r2SCAN+rVV10 predicts that a tetragonal Si2H2S3(001) slab (#114) has a specific surface energy of 0.16 J m-2.
DFT (r2SCAN) gives the (001) surface of BaCu3O4 (Cmmm) a specific surface energy of 0.58 J m-2.
DFT (r2SCAN) gives an orthorhombic BaSrAuGe3(011) slab (#69) a specific surface energy of 0.77 J m-2.
DFT (r2SCAN) predicts that the (20-1) surface of CuAlTeS (Cc) has a specific surface energy of 0.46 J m-2.